uncoated AlN(10-10) substrate, ordered monolayer of the carboxylic acid C13H23F3O2 (R-COOH → RCOO* + H*, R = 12,12,12-trifluorododecyl, H* on a surface anion), 4.32 × 10¹⁴ molecules/cm², 2 per cell by r2SCAN+rVV10 on rev-vdW-DF2 geometries (remark: this kind of calculation missed its lab check; such changes were mostly too negative) → change in work function after coating, taken as the vacuum-level step with band bending neglected 0.38 eV
adsorbate-free rutile-type GeO2(110), ordered monolayer of the alcohol C8H18O (R-OH → RO* + H*, R = octyl, H* on a surface anion), 2.8 × 10¹⁴ molecules/cm², 1 per cell by r2SCAN+rVV10 on rev-vdW-DF2 geometries (remark: this kind of calculation missed its lab check; sensitive to the slab's thickness; such changes were mostly too negative) → change in work function after coating, taken as the vacuum-level step with band bending neglected -1.69 eV